Computed values

* reaction Ru(tmm)(CO)3* → Ru(tmm)(CO)2* + CO* on Ru(0001) precovered with 3.1 tmm per nm², 1.59 nm² cell, tmm: trimethylenemethane: r2SCAN+rVV10//rev-vdW-DF2 (remark: the same calculation in rev-vdW-DF2 missed its lab check on clean surfaces' barriers; getting through the layer probably has a higher barrier) activation energy (Ea) relative to the adsorbed reactant state 0.53 eV, apparent activation energy relative to the gas-phase reactant -0.04 eV
* KNbO3 perovskite, R3m, relaxed at zero stress, pseudocubic axes a ≤ b ≤ c, monodomain, mechanically clamped response at 0 K: DFT-LDA (remark: the same calculation in r2SCAN+rVV10 missed its lab check; seems to include a switch that may be irreversible; the cell is polar, so this may be a frozen ferroelectric's response; one mode may be slightly unstable) differential permittivity along b averaged over fields from −1 to +1 MV/cm 265, field-induced polarization at 1 MV/cm along the b axis, for the stiffer field polarity 5.24 μC/cm², b-axis energy storage density (ESD) at 1 MV/cm in the stiffer sense 2.37 J/cm³, change in polarization on applying 1 MV/cm along the softer of the ±b directions 41.55 μC/cm², volumetric capacitive energy density at 1 MV cm⁻¹ along b, for the field sign giving the larger induced polarization 1.02 J/cm³
* reaction [MoO(OH)(H2O)4]²⁺ ⇌ [MoO(OH)2(H2O)3]⁺ + H⁺ in aqueous solution: ωB97M-V/SMD//B3LYP-D4 with 12 explicit outer waters (remark: this method missed its lab check; the method's mean absolute error on like measurements is 1.6 log units) acidity constant pK_a at 25 °C 0.0, standard reaction free energy ΔG° at 25 °C 0.1 kJ mol⁻¹
* free-standing (0001) film of 4 cation layers cut from hexagonal (P-3m1) La2O3, orientation given for a 3.9 × 3.9 × 6.1 Å bulk cell, uncapped film at its equilibrium in-plane lattice constants, areas referred to the as-cut film: one-shot HSE06 on r2SCAN+rVV10 orbitals and geometries (remark: not checked against measurements; the k-mesh can miss a band edge) E_vac − E_CBM(bulk) averaged over both faces 1.02 eV